Computed values

Within MACE-MPA-0 (machine-learned potential), GaAlO3 [#155] (-3.6% biaxial strain in the (10-10) plane, other dimensions held) is found to have an energy relative to the unstrained cell of 41.97 meV/atom and a mean in-plane stress, positive in tension of -21.61 GPa.
cesium-I (+3% biaxial strain in the (111) plane) was studied in PBE+SOC (remark: doubtful), where its energy relative to the unstrained cell equals 5.423 meV/atom.
Pb7SeTe6 [#12] was studied in PBEsol, where its volume equals 33 Å³ per atom.
Within SevenNet-l3i5 (machine-learned potential), an ultrathin sheet of calcium chloride (CaCl2) (+3% uniaxial strain in its plane, at right angles to a shortest lattice vector, other dimensions held) is found to have an energy relative to the unstrained cell of 3.128 meV/atom and a uniaxial stress, positive in tension of 0.665 N/m.